orthorhombic Au$_{4}$Cu$_{3}$Mg (Pmma, No. 51) by DFT (r2SCAN) → field gradient Vzz (Mg) -0.36 ×10²¹ V/m², field gradient's asymmetry (Mg) 0.27, quadrupole coupling size (Mg) 1.73 MHz, highest NQR line (Mg) 0.512 MHz